Within r²SCAN, BaCu$_2$Zn$_5$ [Immm, orthorhombic] is found to have a bulk modulus of 48 GPa.
Within r2SCAN+rVV10, SbF5 [C2/c] is found to have an energy above hull of 0.0 meV/atom, a cohesive energy of 3.64 eV/atom, a density of 4.49 g/cm³ and a formation energy with spin-orbit coupling of -2.427 eV/atom.
Within r²SCAN, USi$_3$ [Pm-3m, cubic] is found to have a permittivity at 633 nm (ε1) of -2.1 and a permittivity at 633 nm (ε2) of 26.
The 119Sn Mössbauer spectrum of yellow-phase RbSnI3 [Pnma] was studied in r2SCAN+rVV10, where its isomer shift against CaSnO3 or SnO2 (Sn) equals 4.01 mm/s, its quadrupole splitting (Sn) equals 0.41 mm/s, its field gradient Vzz (Sn) equals -4.79 ×10²¹ V/m² and its field gradient's asymmetry (Sn) equals 0.35.
AgZnCl3 [C2/c] was studied in r2SCAN+rVV10, where its mean electron effective mass equals 0.35 electron masses.
Na$_2$U$_2$O$_5$F$_2$ [I4/mmm, tetragonal] was studied in HSE06, where its computed least direct gap equals 3.88 eV.
Rb$_3$CdMn$_2$Cl$_9$ [P-3m1, trigonal] was studied in r2SCAN+U+rVV10, where its formation energy equals -1.87 eV per atom.
Within r²SCAN, Ba2Au7Bi [P-4m2] is found to have a permittivity at 633 nm (ε1) of -6.6 and a permittivity at 633 nm (ε2) of 14.
Ca$_2$MnNi$_4$Ge$_3$ [P-4m2, tetragonal] was studied in r²SCAN, where its electrons per atom (filled shells, Mn 3d) equals 5.6, its band centre from the Fermi level (filled shells, Mn 3d) equals -3.11 eV, its electrons per atom (filled shells, Ni 3d) equals 8.9, its band centre from the Fermi level (filled shells, Ni 3d) equals -2.07 eV, its electrons per atom (filled shells, Ge 4s) equals 1.6 and its band centre from the Fermi level (filled shells, Ge 4s) equals -9.12 eV.
Ba$_6$Sc$_2$Ga$_4$O$_{15}$ [P2/c, monoclinic] was studied in r²SCAN, where its nearest neighbours (Ga–O) equals 1.80 Å, its nearest neighbours (Sc–O) equals 2.08 Å and its nearest neighbours (Ba–O) equals 2.51 Å.
SrMnZrN$_3$ [P2$_1$/m, monoclinic] was studied in r²SCAN, where its mean field temperature equals 1220 K and its Curie Weiss temperature equals -1550 K.
Ni$_{12}$In$_3$Sb [P4/mmm, tetragonal] was studied in r²SCAN, where its states at the Fermi level equals 0.65 per eV per atom.
LaCoN [P4$_2$/mmc, tetragonal] was studied in r²SCAN, where its states at the Fermi level equals 0.26 per eV per atom.
Within r²SCAN, La$_7$Co$_2$Ga$_2$ [Cmmm, orthorhombic] is found to have a quadrupole coupling size (Ga) of 21.6 MHz and a highest NQR line (Ga) of 12.0 MHz.
Within r²SCAN, Ca$_6$Ag$_5$Ge [Cmmm, orthorhombic] is found to have a volume of 24.7 Å³ per atom.
Within r2SCAN+rVV10 shifted to the HSE06 gap, Fr$_2$PtP$_2$ [Cmcm, orthorhombic] is found to have a refractive index at 589 nm (along a) of 2.91, a refractive index at 589 nm (along b) of 3.47 and a refractive index at 589 nm (along c) of 4.05.